Simulation summary

According to r2SCAN+rVV10, the reaction [C5H7O2]* + Mo(cht)(CO)3 → [C5H7O2]Mo(cht)(CO)2* + CO (Mo(cht)(CO)3 = tricarbonyl(cycloheptatriene)molybdenum) at a full inhibitor layer of acetylacetone (enol) (bound by Hacac → C5H7O2* + ½ H2; 3.4 per nm²), less one molecule per cell, on clean TiN(100) (1.78 nm² surface unit cell) (remark: a spectator ligand has slipped on or left its metal) has a Mo–O distance of the forming or breaking bond in the activated complex of 2.24 angstrom and a Mo–C distance of the forming or breaking bond in the activated complex of 2.55 angstrom.
According to transition-state theory on optB88-vdW//r2SCAN+rVV10, the reaction Hf(NMe2)4 → HfC8H24N4(H)* (in which the surface's O-H bond parts, with what it took from the surface in brackets; Hf(NMe2)4 = tetrakis(dimethylamido)hafnium) at a full inhibitor layer of benzoic acid (bound by PhCOOH + OH* → C7H5O2* + H2O; 5.0 per nm²), less one molecule per cell, on amorphous HfO2 with 6.7 OH per nm² (1.19 nm² cell, gas at 10 Pa) (remark: not checked against measurements; from a constrained structure, not a true saddle; one patch of a glass that a learned potential made; the product can fall back, so it assumes a further step that takes 1 s; with estimated vibrations) has a common logarithm of the net per-site reaction rate in s⁻¹ at 150 °C, competition from other reactions ignored of -16.9, a common logarithm of the net per-site reaction rate in s⁻¹ at 250 °C, competition from other reactions ignored of -17.6 and a common logarithm of the net per-site reaction rate in s⁻¹ at 350 °C, competition from other reactions ignored of -18.1.
According to rev-vdW-DF2//r2SCAN+rVV10, the reaction MoO2Cl2 → MoO2Cl* + Cl* at a full inhibitor layer of aniline (bound by aniline → C6H6N* + ½ H2; 4.0 per nm²) on Ru(0001), with a quarter layer of O in hcp hollows (2×2) (1.76 nm² cell) (remark: not checked against measurements; from a constrained structure, not a true saddle; the inhibitors move aside, over an unknown barrier; the top may be a constrained point on the way into the layer) has a saddle-point energy relative to the isolated reactants of 0.77 eV and an activation barrier from the adsorbed state of 1.34 eV.
According to transition-state theory on optB88-vdW//r2SCAN+rVV10, the reaction C4H7O2* + H2O → nPrCOOH + OH* at a full inhibitor layer of butanoic acid (bound by nPrCOOH → C4H7O2* + ½ H2; 6.1 per nm²) on bare Cu(111) (1.48 nm² cell, gas at 10 Pa) (remark: r2SCAN+rVV10 missed its lab check on layers' densities and losses; a higher saddle may lie on the way; a lower path may exist; includes a rearrangement of the surface; may be too slow, as its settled product isn't used) has an activation energy of the reaction from the adsorbed state, from the local Arrhenius slope at 250 °C of 1.06 eV and a base-10 logarithm of the unimolecular rate constant from the adsorbed state in s⁻¹ at 250 °C of 3.4.
At the transition-state theory on r2SCAN+rVV10 level, the reaction Zr(NMe2)4 → C8H23N4Zr* + H* (by C-H scission; Zr(NMe2)4 = tetrakis(dimethylamido)zirconium) at a full inhibitor layer of aniline (bound by aniline → C6H6N* + ½ H2; 2.7 per nm²), less one molecule per cell, on clean W(110) surface (A = 1.48 nm², P = 10 Pa) (remark: not checked against measurements; with estimated vibrations) shows a log kb (base 10, backward reaction, s⁻¹) at 250 °C of 0.4 and a lg of the reactive collision probability at the surface at 250 °C of -6.2.
According to r2SCAN+rVV10, the reaction O-H* + RuCpEt(CO)2 → O-RuEt(CO)2* + CpH (RuCpEt(CO)2 = dicarbonyl(cyclopentadienyl)(ethyl)ruthenium) at a full inhibitor layer of acetic acid (bound by AcOH + OH* → C2H3O2* + H2O; 3.4 per nm²) on a-SiO2 (4.1 OH/nm²) (1.45 nm² surface unit cell) (remark: not checked against measurements; one patch of a glass that a learned potential made; the slab has a lower form) has a saddle-point energy relative to the isolated reactants of 1.71 eV, an activation barrier from the adsorbed state of 2.44 eV, an ETS(inhibited) − ETS(uninhibited), each at its best site of 1.21 eV, a reaction energy with the products still adsorbed, referenced to the separated reactants of 0.65 eV and an overall reaction energy, separated reactants to separated products of 0.89 eV.